First-principles data

PBEsol on HSE06 geometries run on Si, Au–N defect pair (Au(Si)–N(Si)), charge 0, spin 1, about C3v symmetry, nucleus: Si with 4 Si at 2.34 to 2.36 Å, 3.82 Å from the atom with the most spin, mean of 3 alike (remark: the ground state is unsure; the isotropic part lacks core polarization) finished: isotropic ²⁹Si hyperfine coupling a = 1.75 MHz, axial ²⁹Si hyperfine coupling b (A∥ = a + 2b) = 0.41 MHz
PBEsol on HSE06 geometries run on α-quartz SiO2 [P3221], P on Si's site next to interstitial O, charge 0, spin 1/2, about C2 symmetry, nucleus: Si with 4 O at 1.61 Å, 3.39 Å from the atom with the most spin (remark: the isotropic part lacks core polarization) finished: isotropic ²⁹Si hyperfine coupling a = 0.02 MHz, axial ²⁹Si hyperfine coupling b (A∥ = a + 2b) = -0.30 MHz
PBEsol on HSE06 geometries run on 4H-SiC [P63mc], interstitial Fe, 4H polytype, charge -1, spin 1/2, about C1 symmetry, nucleus: Si with 4 C at 1.87 to 1.95 Å and 1 Fe at 2.25 Å, 2.25 Å from the atom with the most spin (remark: the isotropic part lacks core polarization) finished: isotropic ²⁹Si hyperfine coupling a = 7.37 MHz, axial ²⁹Si hyperfine coupling b (A∥ = a + 2b) = -0.78 MHz
HSE06 hybrid DFT run on β-Si3N4, Si–H defect pair (Si(N)–H(i)), charge -1, spin 1/2, on the N site with 3 Si at a mean 1.74 Å, about C1 symmetry, nucleus: Si with 4 N at 1.70 to 1.74 Å, 4.05 Å from the atom with the most spin (remark: this charge is never the stable one; the isotropic part lacks core polarization) finished: isotropic ²⁹Si hyperfine coupling a = -17.5 MHz, axial ²⁹Si hyperfine coupling b (A∥ = a + 2b) = -0.81 MHz
DD-PBE0 on HSE06 geometries run on Si2N2O [Cmc21], O on N's site next to a vacancy of Si, charge -2, spin 1/2, about C1 symmetry, nucleus: Si with 3 N at 1.64 to 1.77 Å and 1 O at 1.65 Å, 3.08 Å from the atom with the most spin (remark: the isotropic part lacks core polarization) finished: isotropic ²⁹Si hyperfine coupling a = 9.59 MHz, axial ²⁹Si hyperfine coupling b (A∥ = a + 2b) = 0.47 MHz